Calculated properties

According to r2SCAN+rVV10, SnS [P2₁2₁2₁, No. 19] has a distance between the nearest tin and sulfur atoms of 2.59 Å.